Within r2SCAN+rVV10, the reaction O-[C4H12NSi]* + MoO2Cl2 → O-MoOCl2(O[C4H12NSi])* at a full inhibitor layer of bis(dimethylamino)dimethylsilane (bound by SiMe2(NMe2)2 + H* → SiC4H12N* + C2H7N; 2.0 per nm²), less one molecule per cell, on (0001) surface of β-Si3N4 with 6.0 OH and 6.0 NH groups per square nanometre (simulation cell cross-section 1.50 nm²) (remark: not checked against measurements; the slab has a lower form) is found to have a saddle-point energy relative to the isolated reactants of 1.38 eV, an activation barrier relative to the adsorbed state of 2.31 eV and a ΔE_rxn (separated reactants → adsorbed products) of -0.49 eV.
Within HSE06-D3(BJ)//r2SCAN+rVV10, the reaction O-H* + HfCp2Me2 → O-Hf(C5H5)2Me* + CH4 (HfCp2Me2 = bis(cyclopentadienyl)dimethylhafnium) at a full inhibitor layer of bis(dimethylamino)dimethylsilane (bound by SiMe2(NMe2)2 + H* → SiC4H12N* + C2H7N; 2.1 per nm²), less one molecule per cell, on non-crystalline SiO2 with 4.1 surface OH groups per square nanometer (simulation cell cross-section 1.45 nm²) (remark: not checked against measurements; one patch of a glass that a learned potential made; the reference layer relaxed to a lower form; the slab has a lower form) is found to have a saddle-point energy relative to the isolated reactants of -0.08 eV, an activation barrier relative to the adsorbed state of 0.86 eV, a ΔE‡ shift of the TS level by the inhibitor (inhibited − uninhibited, best site on each) of 0.76 eV, a ΔE_rxn (separated reactants → adsorbed products) of -2.26 eV and a reaction energy between isolated reactants and isolated products of -2.17 eV.
The reaction ZrCl4 → ZrCl3* + Cl* at a full inhibitor layer of (dimethylamino)trimethylsilane (bound by SiMe3(NMe2) → SiC5H14N* + ½ H2; 2.0 per nm²) on clean W(110) (simulation cell cross-section 1.48 nm²) was studied in r2SCAN+rVV10 (remark: not checked against measurements; a higher saddle may lie on the way; an unconfirmed saddle; the inhibitors move aside, over an unknown barrier), where its saddle-point energy relative to the isolated reactants equals -1.53 eV and its activation barrier relative to the adsorbed state equals 0.24 eV.
The reaction Ru(tmm)(CO)3 → Ru(tmm)(CO)2* + CO* (Ru(tmm)(CO)3 = tricarbonyl(trimethylenemethane)ruthenium) at a full inhibitor layer of trimethylamine (bound by NMe3 → C3H8N* + ½ H2; 3.2 per nm²) on clean Ru(0001) (simulation cell cross-section 1.57 nm²) was studied in r2SCAN+rVV10 (remark: not checked against measurements; other bonds change too; the inhibitors move aside, over an unknown barrier; the top may be a constrained point on the way into the layer), where its saddle-point energy relative to the isolated reactants equals 0.64 eV and its ΔE‡ shift of the TS level by the inhibitor (inhibited − uninhibited, best site on each) equals 4.58 eV.
Within HSE06-D3(BJ)//r2SCAN+rVV10, the reaction MoCl5 → MoCl4* + Cl* at a full inhibitor layer of hexanethiol (bound by HexSH + OH* → C6H13S* + H2O; 4.5 per nm²) on non-crystalline Al2O3 with 7.2 surface OH groups per square nanometer (simulation cell cross-section 1.11 nm²) (remark: not checked against measurements; a higher saddle may lie on the way; a surface atom is drawn up, over an unknown barrier; an unconfirmed saddle; one patch of a glass that a learned potential made; the slab has a lower form) is found to have a saddle-point energy relative to the isolated reactants of 0.98 eV and a ΔE‡ shift of the TS level by the inhibitor (inhibited − uninhibited, best site on each) of 2.94 eV.